Computed values

[PBEsol on HSE06 geometries] amorphous HfO2 on amorphous InGaZnO4, interstitial O (charge +1; spin moment 1 μB; 4.2 Å into the amorphous HfO2 from the interface; nearest its centre are O at 0.0 Å, O at 1.3 Å and Hf at 2.4 Å) in a stack (remark: atoms' shifts narrowly missed their lab check; one small model of the interface; includes a wider rearrangement of the stack; atoms move off their sites): defect-induced initial-state O 1s core-level shift for one atom 1.3 Å from the defect center = 3.63 eV, defect-induced Hf 4f BE shift without final-state effects (one atom 2.4 Å from the defect center, lower signed value of the 2 site types there) = -0.33 eV, defect-induced Hf 4f core-level binding energy shift (initial-state approximation, single atom at 2.4 Å from the defect centre, higher-valued of 2 groups there) = 0.05 eV, defect-induced initial-state O 1s core-level shift for one atom 2.6 Å from the defect center = 0.26 eV, defect-induced O 1s BE shift without final-state effects (one atom 2.7 Å from the defect center, lower signed value of the 2 site types there) = -0.38 eV, defect-induced O 1s core-level binding energy shift (initial-state approximation, single atom at 2.7 Å from the defect centre, higher-valued of 2 groups there) = 0.26 eV